Simulation summary

Task: estimate the PBE0-D3(BJ)//ωB97X-D3(BJ) result for the electron-attachment-induced fragmentation of vapor-phase BCl2(NCO) into BCl(NCO)⁻ and neutral Cl (remark: not checked against measurements).
Answer: thermochemical onset at 0 K 3.90 eV

Q: What does B2GP-PLYP-D3(BJ)//ωB97X-D3(BJ) give for the gas-phase dissociative ionization e⁻ + CuCl(py) → Cu(py)⁺ + Cl + 2 e⁻ (py: pyridine) (remark: not checked against measurements)?
A: The thermochemical onset at 0 K is 10.44 eV.

Task: estimate the r2SCAN-D4//ωB97X-D3(BJ) result for gaseous AsH2Br (name: bromoarsine) (remark: this method's mean absolute error is over its lab check's limit).
Answer: vertical ionisation energy (VIE) 9.79 eV

Q: What does optB88-vdW//rev-vdW-DF2 give for the (210) surface plane of cubic CoSi2 (cobalt disilicide) (Fm-3m, No. 225) (outer planes as cut: Si2/Co/Si2/Co at depths of 0.0/0.6/1.2/1.8 Å) (remark: not checked against measurements)?
A: The γ_surf (at mid-range chemical potentials) is 1.85 J/m^2.

Task: estimate the r²SCAN result for a Zn atom (bonded to 4 O; 3.24 Å from the defect) at interstitial H (charge -1; as H on metal; nearest metals In at 1.7 Å, Zn at 3.2 Å, Ga at 3.4 Å, Ga at 3.7 Å and Zn at 3.8 Å) in low-density amorphous InGaZnO4 (4.75 g/cm³) (remark: not checked against measurements; a learned potential made the glass; usually not the lowest form at this charge; without the cell's charged background, about 0.2 eV higher per unit of positive charge; with the core hole its sign may differ).
Answer: Zn 1s binding energy shift without final-state effects, relative to the Zn average in the defect-free film -0.10 eV and initial-state chemical shift of the Zn 1s XPS binding energy from the same atom's defect-free value 0.08 eV

Task: estimate the r²SCAN result for an O atom (neighbours Ga at 1.86 Å (which has 3 O), Zn at 1.95 Å (4 O), Zn at 1.99 Å (4 O), Zn at 2.20 Å (5 O); 2.77 Å from the defect) at an O vacancy (charge +1; the missing O was bonded to 1 Ga and 2 Zn; nearest metals Ga at 1.6 Å, Zn at 1.7 Å, Zn at 2.6 Å, Ga at 3.0 Å and Zn at 3.7 Å) in amorphous phase of In-Ga-Zn-O with 1:3:6 cation stoichiometry (remark: not checked against measurements; a learned potential made the glass; this form is never the stable one in HSE06).
Answer: oxygen-17 isotropic hyperfine coupling (HFC) -33.5 MHz, smallest-magnitude principal value of the ¹⁷O hyperfine tensor -20.0 MHz, oxygen-17 principal hyperfine parameter A of intermediate magnitude -20.1 MHz and principal ¹⁷O HFCC (largest in magnitude) -60.5 MHz

Q: What does HISS give for a Si dangling bond (backed by three Si, a model of the Pb1 centre) near the interface of model 2 of the SiO2/Si(001) interface (Si side of interface 2, d = 1.1 Å) (remark: one site in one model; shallow levels aren't counted)?
A: The most stable defect charge state with the Fermi energy at the top of the silicon valence band is 1 e and the defect charge state with the Fermi level at the Si conduction band edge is 0.00 e.

Task: estimate the rev-vdW-DF2//r2SCAN+rVV10 result for the reaction O-SiMe3* + MgCp2 → O-Mg(C5H5)* + Si(C5H5)Me3 (inhibitor's displacement; following O-H* + SiMe3(NMe2) → O-SiMe3* + HNMe2; the grafted Si is bonded to one O of the surface) on α-cristobalite SiO2(101) with 4.9 single silanols per nm² (1.63 nm² cell) (remark: not checked against measurements).
Answer: surface reaction barrier from the adsorbed reactant, E_act 2.28 eV, transition-state energy relative to the separated reactants 1.54 eV, reverse reaction barrier relative to the adsorbed product state 1.82 eV and overall energy barrier including desorption (largest rise from any state to a later one) 2.28 eV

Task: estimate the r²SCAN result for Si at a symmetric tilt GB (Σ11, GB plane (332), rotation axis [1-10]) in Mo (bcc) (substitutional at Mo site, 4.3 solute atoms/nm²) (remark: the solute changed the boundary's structure).
Answer: minimum Si–Mo separation 2.48 Å, net atomic charge of the Si solute from Bader analysis -0.58 e and expansion normal to the boundary relative to the clean boundary -0.19 Å

Task: estimate the ωB97M-V//ωB97X-D3(BJ) result for TaH2Cl⁻(g) → TaH2⁻(g) + Cl(g) (remark: not checked against measurements; a ground state's spin is unsure).
Answer: energy of dissociation at 0 K 5.39 eV

Task: estimate the LAK on r2SCAN geometries result for a Ga atom (bonded to 4 O; 3.84 Å from the defect) at an O vacancy (charge 0; the missing O was bonded to 1 In and 2 Zn; nearest metals In at 1.8 Å, Zn at 1.8 Å, Zn at 2.2 Å, Zn at 2.8 Å and In at 3.4 Å) in amorphous phase of In-Ga-Zn-O with 1:1:2 cation stoichiometry (remark: such values missed their lab check; a learned potential made the glass).
Answer: ⁷¹Ga quadrupolar coupling constant C_Q -13.1 MHz

Q: What does rev-vdW-DF2 give for O2 adsorbed on the N/Ti-terminated TiN(100) surface?
A: The shortest adsorbate-to-substrate O–Ti bond distance is 1.93 Å and the r(O–O) within the adsorbate is 1.42 Å.